Calculated properties

Ga2Zn3Ba3 (Cmcm)
functional: r²SCAN
computed band gap: 0.00 eV

GaLi4F7 (F-43m)
functional: HSE
computed band gap: 8.75 eV